First-principles data

According to rev-vdW-DF2, SiH2Cl adsorbed on Si-terminated tetragonal MoSi2(112) (remark: this method missed its lab check; some starts fell apart, so it may be short-lived) has a formation energy (against SiH4(g), HCl(g) and H2(g)) of -1.66 eV.
According to HSE06-D3//r²SCAN+rVV10, SiH₂ on am-SiO₂ with a surface OH concentration of 4.1×10¹⁴ cm⁻² (coverage 0.69 per nm², intact) (remark: the same calculation in r2SCAN+rVV10 missed its lab check; one small patch, and a learned potential made the glass; the surface is metastable, as it has a lower form; at best metastable, as a reacted form is lower in r2SCAN+rVV10) has an adsorption energy (negative if bound) of -1.35 eV.
At the PBEsol on r²SCAN+rVV10 geometries level, Sc in place of Al paired with O in place of N at the 180° domain wall on (21-30) in wurtzite AlN (an IDB* with a kink every 2½ cells, whose step moves those kinks, charge +1, defect at (0.333, 0.667, 0) and (0.333, 0.667, -0.5) of the non-polar parent's cell, one defect per 82 Å² of wall) (remark: not checked against measurements) shows a barrier for the same area of wall without the defect of 0.940 eV.
At the PBEsol on HSE06 geometries level, C_O in periclase (MgO) (charge 0, spin 1, about D3d symmetry, nucleus: O with 6 Mg at 2.10 Å, 5.95 Å from the atom with the most spin, mean of 6 alike) shows an isotropic ¹⁷O hyperfine coupling a of -0.32 MHz, an axial ¹⁷O hyperfine coupling b (A∥ = a + 2b) of -0.23 MHz, a quadrupole coupling eQVzz/h of ¹⁷O of -0.03 MHz and a net spin on the atom (in its Voronoi cell) of 0.002 electrons.
According to optB88-vdW//rev-vdW-DF2, Co/Si-terminated CoSi(100) with adsorbed SiCl₂I₂ (remark: the same calculation in rev-vdW-DF2 missed its lab check; an adsorbed state has a lower form, perhaps behind a barrier) has an adsorption energy (negative if bound) of -1.49 eV and a formation energy (against HCl(g), SiH4(g), HI(g) and H2(g)) of -4.44 eV.
According to ωB97X-D3(BJ), the gas-phase abstraction pathway from MoOCl₄ + H to MoOCl₃ + HCl has a Hirshfeld charge on the Mo in the first product of 0.76 e, a H-Cl distance (new bond in the second product) of 1.28 Å and a H-Cl Mayer bond order (new bond in the second product) of 0.99.
At the LAK + Boltzmann transport with a constant relaxation time level, Zr₃Cu₄Si₂ [P6̄2m, No. 189] (r2SCAN structure) (remark: the same calculation in r2SCAN missed its lab check on Hall coefficients for a constant mean free path; a component's sign depends on the scattering that is assumed) shows an ordinary weak-field Hall coefficient at 295 K (negative if electron-like) (field along a) of -1.50 ×10⁻¹⁰ m³/C, an ordinary weak-field Hall coefficient at 295 K (negative if electron-like) (field along c) of 3.17 ×10⁻¹⁰ m³/C and an ordinary weak-field Hall coefficient at 295 K (negative if electron-like) (averaged over directions) of 0.060 ×10⁻¹⁰ m³/C.
According to ωB97M-V//ωB97X-D3(BJ), the gas-phase dissociation MoCp(allyl)(CO)2⁻ (rearranged) → MoCp(allyl)(CO)⁻ + CO (remark: not checked against measurements) has a dissociation energy at 0 K of 0.90 eV.
At the RPBE on rescaled r²SCAN geometries level, a free-standing 1.17 nm thick (010) film of NiSi [Pnma] (7 atomic layers) (remark: not checked against measurements) shows an excess energy over the bulk crystal (0 K) of 0.214 eV/atom and an excess energy per nominal surface area (0 K) of 1.64 J/m².
According to r²SCAN, Wᵢ in tetragonal BaTiO₃ (remark: the perfect host is probably unstable at 0 K; the guest may have taken a host atom's site; this charge state isn't settled) has a Bader charge of the W atom (defect charge +6) of 3.07 e, a Bader charge of the W atom (defect charge +4) of 2.89 e and a Bader charge of the W atom (defect charge +3) of 2.64 e.
According to transition-state theory on optB88-vdW//r²SCAN+rVV10, the reaction [S]* + AlMe2(OiPr) → Me* + [S]AlMe(OiPr)* (AlMe2(OiPr) = isopropoxodimethylaluminium) at a full inhibitor layer of butanethiol (bound by BuSH → C4H9* + S* + ½ H2; 2.7 per nm²) on bare W(110) (1.48 nm² cell, gas at 10 Pa) (remark: not checked against measurements; an unconfirmed saddle; the product can fall back, so it assumes a further step that takes 1 s; the separated products may be too high; with estimated vibrations) has a log10 of the net rate per site in s⁻¹, ignoring competing reactions (150 °C) of -15.7, a log10 of the net rate per site in s⁻¹, ignoring competing reactions (250 °C) of -15.7 and a log10 of the net rate per site in s⁻¹, ignoring competing reactions (350 °C) of -15.7.
At the GGA-PBEsol level, interfacial Ta in the Mo(110)/Ti-TiN(111) coincidence interface (Ti-terminated TiN) (one solute atom per 0.98 nm², matched at 14:13 surface cells, rotated by 0.8°, TiN strained by 0.2% and -2.7%) (remark: the same calculation in r2SCAN missed its lab check; an idealized interface, with no sites tried inside the TiN) shows a Rice-Wang change in the work of separation per solute atom (negative if embrittling) (solute on the Mo fracture surface) of -0.11 eV.